At the r²SCAN+rVV10 level, HgBaGeSe4 (#40) shows an E_f of -0.95 eV/atom.

According to optB88-vdW, PtSn3S8 (P-3m1) has an E_f of -0.45 eV/atom.

At the r²SCAN level, CdZnAsP (P212121) shows an E_f of -0.16 eV/atom.

At the r²SCAN level, B2 ZnZr shows an E_f of -0.33 eV/atom.

According to r²SCAN+rVV10, Nb3ScSe6 (#182) has an E_f of -1.31 eV/atom.

At the r²SCAN level, AlPtO4 (#109) shows an E_f of -1.68 eV/atom.

According to r²SCAN, Os3Mn2C (#187) has an E_f of 0.08 eV/atom.

According to LDA, monoclinic tricobalt tetraselenide has an E_f of -0.37 eV/atom. When Co0.75Se (alloy, γ) is measured, the formation enthalpy is -71.4 kJ/mol (873 K result recalculated to 298 K with estimated heat capacity, isopiestic vapour pressure).